Simulation summary

A (001)-oriented surface of SiW (P4/nmm) was studied in r²SCAN, where its specific surface energy equals 2.51 J/m^2.

A (100)-oriented surface of AlCuMg₂Se₄ (Pmn2₁) was studied in r2SCAN+rVV10, where its specific surface energy equals 0.59 J/m^2.

A (001)-oriented surface of Cu₃S₂Te (C2/m) was studied in r²SCAN, where its specific surface energy equals 0.24 J/m^2.

A (010)-oriented surface of CrSi₃V₁₂ (Pmmm) was studied in r²SCAN, where its specific surface energy equals 2.58 J/m^2.

A (10-10)-oriented surface of Bi₂Hf₆Ni (P-62m) (spin polarisation off) was studied in r²SCAN, where its specific surface energy equals 1.41 J/m^2.

Within r²SCAN, a (001)-oriented surface of Cu₂In₅Zr₄ (P2/m) is found to have a specific surface energy of 1.34 J/m^2.

A (310)-oriented surface of CPbTi₃ (Pm-3m) was studied in DFT-LDA, where its specific surface energy equals 2.15 J/m^2.

A (11-21)-oriented surface of CHf₆ (P-31m) was studied in r²SCAN, where its specific surface energy equals 2.13 J/m^2.